First-principles data

Within DFT (PBEsol), BaCaTi<sub>2</sub>O<sub>6</sub> (#225) (in the BaPbTi<sub>2</sub>O<sub>6</sub> lattice) is found to have an avg. NN distance r<sub>NN</sub> of 2.140 Å and a ⟨d<sub>NN</sub>⟩ (Ca site, 12-fold coordination) of 2.795 Å. Within DFT (PBE), Ba<sub>3</sub>ZrTi<sub>2</sub>O<sub>9</sub> (#38) (ε = -3% along [100], all other strain components zero) is found to have an avg. NN distance r<sub>NN</sub> of 2.111 Å, a shortest Zr–neighbor distance in the first coordination shell of 2.006 Å and a distance from zirconium to the furthest atom in its first coordination sphere of 2.236 Å. Within DFT (PBE), Sr<sub>2</sub>HfTiO<sub>6</sub> (#38) (strained +2.4% in shear between [001] and [100]) is found to have an avg. NN distance r<sub>NN</sub> of 2.086 Å, a shortest Sr–neighbor distance in the first coordination shell of 2.658 Å and a distance from strontium to the furthest atom in its first coordination sphere of 3.162 Å. Within DFT (PBEsol), SnSiO<sub>4</sub> (#3) (ε = +1.5% along [010], all other strain components zero) is found to have an avg. NN distance r<sub>NN</sub> of 1.716 Å, a shortest Sn–neighbor distance in the first coordination shell of 1.929 Å and a distance from tin to the furthest atom in its first coordination sphere of 1.951 Å. WN (P63mc) (+4.5% shear strain between [0001] and [1-100]) was studied in DFT (r2SCAN), where its avg. NN distance r<sub>NN</sub> equals 1.998 Å, its shortest N–neighbor distance in the first coordination shell equals 1.998 Å and its distance from nitrogen to the furthest atom in its first coordination sphere equals 2.102 Å. Within DFT (PBEsol), K<sub>2</sub>HgAs (#194) ((10-10) biaxial strain, ε<sub>∥</sub> = +2%, ε<sub>⊥</sub> = 0) is found to have an avg. NN distance r<sub>NN</sub> of 3.218 Å, a shortest K–neighbor distance in the first coordination shell of 3.464 Å and a distance from potassium to the furthest atom in its first coordination sphere of 3.619 Å. Within DFT (PBEsol), Mg<sub>4</sub>Zn<sub>4</sub>S<sub>5</sub>Se<sub>3</sub> (#160) ((0001) biaxial strain, ε<sub>∥</sub> = -3%, ε<sub>⊥</sub> = 0) is found to have an avg. NN distance r<sub>NN</sub> of 2.350 Å, a shortest S–neighbor distance in the first coordination shell of 2.281 Å and a distance from sulfur to the furthest atom in its first coordination sphere of 2.409 Å. Hg<sub>2</sub>SeTe (#160) (in the Cd<sub>2</sub>SeTe lattice) was studied in DFT (PBE), where its avg. NN distance r<sub>NN</sub> equals 2.733 Å and its ⟨d<sub>NN</sub>⟩ (Hg site, 4-fold coordination) equals 2.778 Å.